{"compound": "Sr2Pd4InSb3", "space_group": "P-4m2", "method": "DFT-r2SCAN", "ratio of absorption cross-section to particle volume for a small sphere suspended in water at wavelengths of 400 to 700 nm [μm²/μm³]": 32, "ratio of absorption cross-section to particle volume for a small sphere suspended in water at wavelengths of 700 to 1350 nm [μm²/μm³]": 6.8}
{"compound": "In3Li13", "space_group": "No. 227", "method": "DFT-r2SCAN", "ratio of absorption cross-section to particle volume for a small sphere suspended in water at wavelengths of 400 to 700 nm [μm²/μm³]": 37, "ratio of absorption cross-section to particle volume for a small sphere suspended in water at wavelengths of 700 to 1350 nm [μm²/μm³]": 2.6}